At the ωB97M-V//ωB97X-D3(BJ) level, the gas-phase protolysis NiCp(NO) + HCOOH → Ni(HCOO)(NO) + CpH (remark: this method missed its lab check on activation energies; spin-contaminated; part of the path wasn't followed, so the barrier may be higher) shows a singlet TS enthalpy relative to isolated reactants (T = 298 K) of 70.8 kJ mol⁻¹.

At the PW6B95-D3(BJ)//ωB97X-D3(BJ) (ωB97X-V for some structures) level, the gas-phase protonolysis Ni(acac)2 + HCOOH → Ni(HCOO)(acac) + Hacac (Hacac: acetylacetone (enol), acac: acetylacetonate) (remark: the same calculation in ωB97M-V missed its lab check on activation energies; the saddle lies below the separated products; a ground state's spin is unsure) shows an activation enthalpy at 298 K relative to the separated reactants on the triplet surface of 3.3 kJ mol⁻¹.